| crystal | space group | case | functional | result | expt. |
|---|---|---|---|---|---|
| Zr8O3N9 | R-3 | (10-11) surface | DFT (r2SCAN) | surface energy σ 1.29 J m-2 | - |
| orthorhombic niobium zinc nitride (Nb2ZnN) | Cmcm, No. 63 | - | DFT (r2SCAN) | magnetic moment 0.00 Bohr magnetons per atom | - |
| cubic Er6Mg23 intermetallic | Fm-3m, No. 225 | - | DFT (r2SCAN) | enthalpy of formation -0.05 eV atom⁻¹ | - |
| orthorhombic zirconium nickel silicide (Zr3Ni2Si3) | Cmcm, No. 63 | - | DFT (r2SCAN) | magnetic moment 0.00 Bohr magnetons per atom | - |
| MgZn2Be3S6 | Pna21 | (110) surface | DFT (r2SCAN) | surface energy σ 0.55 J m-2 | - |
| rhombohedral Sc2HfTaOs4 intermetallic | R-3m, No. 166 | (01-12) facet | DFT (r2SCAN) | surface energy σ 3.03 J m-2 | - |
| Cs5Y9CuAs3Se12 | P321 | - | r²SCAN+rVV10 | mass density 4.94 g cm⁻³; signed distance to the hull of all other phases (positive above) 35 meV per atom; cohesive energy 4.86 eV atom⁻¹ | - |
| manganese metagermanate ilmenite | - | - | hybrid DFT (HSE06) | calculated smallest direct gap 3.74 eV; mass density 5.60 g cm⁻³; signed distance to the hull of all other phases (positive above) 9 meV per atom | MnGeO3 (orthopyroxene, Pbca): density = 4.777 g/cm³ (calculated from lattice constants, X-ray diffraction) |
| Mg4VO5 | I4/m | - | r²SCAN+U | enthalpy of formation -2.85 eV atom⁻¹ | - |
| Ti2PSe2 | P63/mmc | (0001) surface | DFT (r2SCAN) | surface energy σ 0.05 J m-2 | - |
| orthorhombic Cs10P2Te3 | Cmmm, No. 65 | - | DFT (r2SCAN) | shear modulus μ 5 GPa; Young's modulus E 14 GPa | - |
| rhombohedral indium gallium selenide (InGa6Se10) | R32, No. 155 | - | r²SCAN+rVV10 | mean atomic volume 25.9 Å^3/atom | - |
| (010) orthorhombic calcium strontium orthosilicate surface | Pnma, No. 62 | - | DFT (r2SCAN) | surface energy σ 1.01 J m-2 | - |
| cubic potassium tin oxide (K2Sn2O3) | I213, No. 199 | - | hybrid DFT (HSE06) | calculated smallest direct gap 1.79 eV; calculated band gap with SOC 1.65 eV | - |
| orthorhombic cobalt nickel boride (CoNi2B) | Pnma, No. 62 | (120) facet | DFT (r2SCAN) | surface energy σ 2.63 J m-2 | - |
| monoclinic Cu3MgCdIn3Si4S16 | Pc, No. 7 | - | the study of doping limits (r²SCAN, against HSE06's band edges) | EC − EF at the n-type doping limit 1.13 eV | - |